DFT results

| Crystal | Case | Method | Remark | d(vac–Ga) for the 2 Ga atoms closest to the vacancy [Å] | Vacancy–Ga distance (3rd to 4th nearest Ga atoms) [Å] |
|---|---|---|---|---|---|
| ZB gallium arsenide | vacant As lattice site, defect charge of +1 | DFT-HSE06 | a lower structure may have been missed; this charge state may not be the stable one | 2.04 | 2.89 |